compound & theory & remark & hopping rate per path for step descent at 25 °C [s⁻¹] & hopping rate per path for step descent at 100 °C [s⁻¹] & hopping rate per path for step descent at 250 °C [s⁻¹] & hopping rate per path for step descent at 400 °C [s⁻¹] \\
\hline
a single Mo adatom at a B step (with a triangular microfacet) of Cu(111) & transition-state theory on r2SCAN+rVV10 & this method missed its lab check on barriers; the adatom is metastable, as it's lower once it enters or rearranges the surface & 210 & 20000 & 3.5e+06 & 6.2e+07 \\
lone Ru adatom at an A step (square microfacet) of Ru(0001), with Bi at every third step-edge site & transition-state theory on RPBE with PBEsol's prefactor & the same calculation in r2SCAN+rVV10 missed its lab check on barriers; the adatom is metastable, as it's lower once it enters or rearranges the surface; functionals disagree on its spin; the added element's arrangement is assumed & 0.23 & 100 & 110000 & 5.4e+06 \\